Simulation summary

With DFT (r2SCAN), we obtain for Ag3InS3 (P21/c) a distance between the nearest indium and sulfur atoms of 2.42 Å and a distance between the nearest silver and sulfur atoms of 2.45 Å.